* CaPtCu2 in R3m: PBEsol+SOC density of states within about 0.2 eV of the Fermi level 0.383 states/eV per atom
* HfNbVN3 in Cm: SCAN+rVV10 (remark: doubtful: it includes the strain energy of another functional's geometry) formation energy -1.43 eV/atom
* ZrRuAuZn in Pmmm: rev-vdW-DF2 formation energy -0.37 eV/atom
* Nb2Mn3Si in R-3m: DFT (PBEsol) net magnetic moment 0.45 μB/atom
* HgZn4Te4S in I-4: r2SCAN meta-GGA bulk modulus 52 GPa
* V3Se2 in I4/mmm: PBEsol+DMFT largest lasting moment of a d shell in the paramagnet 0.232 μB, largest instantaneous moment of a d shell 1.922 μB, mass enhancement of the quasiparticles 1.318
* In4SeS3 in Cm, biaxially strained by +1% in the (100) plane: r2SCAN+D3(BJ) (remark: without LO-TO splitting) highest zone-center phonon frequency 304 cm-1
* InGa2Al3Sb6 in P3m1, at 2 GPa: DFT (PBEsol) lowest optical phonon at the zone centre (negative if imaginary) 25.42 cm⁻¹
* In2AlP3 in P-3m1, ε_biax = -3% in the (0001) plane, all other strains zero: HSE06 hybrid DFT density of states within about 0.2 eV of the Fermi level 0.355 states/eV per atom
* BaTiP2 in R-3m, on the lattice of BaZrP2: DFT (PBEsol) lowest optical phonon at the zone centre (negative if imaginary) 91.26 cm⁻¹
* Cu2GaBS4 in I-42m: r2SCAN meta-GGA (remark: doubtful) mean electronic relative permittivity 7.581, long-wavelength refractive index (mean over directions) 2.753
* Cs2Na3LiP2 in Pm: DFT (PBEsol) formation energy -0.33 eV/atom